First-principles data

Crystal & System & Method & Remark & Result \\
\hline
amorphous In-Ga-Zn-O (In:Ga:Zn = 1:3:2) & Ga atom (bonded to 4 O at 1.81 to 1.91 Å) (the lower in coupling of 2 such), defect-free, melt-quenched sample 5 & HSE06 on r2SCAN geometries & such values missed their lab check; a learned potential made the glass & gallium-71 quadrupolar coupling C_Q -21.7 MHz \\
gas-phase reaction BaF2 → BaF + F & - & a collision-limit estimate on ωB97M(2)//PBE0-D3(BJ) & not checked against measurements & log10 of the upper limit to the high-pressure-limit rate constant (s⁻¹) at 200 °C -47.5; log10 of the upper limit to the high-pressure-limit rate constant (s⁻¹) at 300 °C -36.5; log10 of the upper limit to the high-pressure-limit rate constant (s⁻¹) at 400 °C -28.7 \\
gaseous Si(SH)4 & name: tetrakis(sulfanyl)silane & binary-encounter-Bethe (BEB) theory on Hartree-Fock orbitals with an ωB97M-V threshold & not checked against measurements & total EI cross section (10 eV) 0.0844 Å²; total EI cross section (12 eV) 1.12 Å²; total EI cross section (15 eV) 3.66 Å²; total EI cross section (20 eV) 8.24 Å²; total EI cross section (30 eV) 13.9 Å²; total EI cross section (50 eV) 17.9 Å² \\
single interstitial Ru atom in a-MgSiO3 & charge state q = 0, lowest-energy site per supercell, averaged over supercells & PBEsol on r2SCAN geometries & not checked against measurements; a learned potential made the glass; the glass settled further in some cells & formation energy with μ_Ru = E(bulk Ru) 4.90 eV; incorporation energy relative to an isolated Ru atom -2.87 eV \\
Σ9 (114)[1-10] symmetric tilt grain boundary in diamond-cubic C & - & DFT-HSE06 & not checked against measurements; a lower structure may exist & grain boundary energy per unit area 2.504 J/m2 \\
reaction cyclo[C(CH2CH3)CH2CHCHCHCH]* → PhEt* + H* on Mo(321) & PhEt: ethylbenzene & RPBE//rev-vdW-DF2 & not checked against measurements & energy of reaction with all species adsorbed separately -0.74 eV \\
zircon-type ZrSiO4 & hydrogen interstitial neighboring a hydrogen interstitial (H_i–H_i), lowest formation energy configuration for each q & DFT-r2SCAN & the pair may not be bound; not checked against measurements & lowest principal value of the defect elastic dipole, q = +2, Fermi energy at the valence-band maximum (expansion positive) 4.0 eV; intermediate principal component of the defect elastic dipole in charge state +2, Fermi energy at the valence-band maximum, positive for a defect that expands the host 6.2 eV; highest principal component of the elastic dipole tensor, P_max (charge state +2, Fermi level at the valence band maximum, positive for expansion of the host) 7.0 eV \\
WCl5_ads + AlH3Cl_ads → WHCl5_ads + AlH2Cl_ads over W(110) & - & harmonic transition-state theory on r2SCAN+rVV10//rev-vdW-DF2 & the same calculation in rev-vdW-DF2 missed its lab check on barriers; a pose with a barely broken bond is lower; the barrier may be far too high, as the path may not begin at the reactant's lowest pose; only an estimate, as no saddle converged & log10 of the backward rate constant in site⁻¹ s⁻¹ at 300 °C and unit coverages 4.4 \\
the reaction Nb(CO)2* → Nb(CO)* + CO* on Si-terminated NbSi2(10-12) & - & rev-vdW-DF2 & the barrier may be too low, as DFT didn't follow the whole path & dTS(Nb-C), breaking bond 3.07 Å; imaginary frequency of the transition state (magnitude, rigid slab) 45 cm-1; net Bader charge on the adsorbate in the activated complex -0.03 e; ZPVE correction to the forward barrier height -0.01 eV \\
Br⁻ + SiOBr⁺ ion-pair channel of gas-phase SiOBr2 under electron impact & - & r2SCAN-D4//ωB97X-D3(BJ) & not checked against measurements & 0 K thermochemical limit for the reaction 9.36 eV \\
gas-phase dissociative electron attachment e⁻ + P(NMe2) → P + NMe2⁻ & - & B2GP-PLYP-D3(BJ)//ωB97X-D3(BJ) & not checked against measurements & 0 K thermochemical limit for the reaction 2.32 eV \\
an isolated pair of neutral F and Tl atoms & lowest electronic state found, relative to the separate atoms & scalar-relativistic MP2 & not checked against measurements; lacks spin-orbit coupling, which matters here & V(r = 1.5 Å) 2.409 eV; V(r = 1.6 Å) -1.105 eV; V(r = 1.8 Å) -4.460 eV \\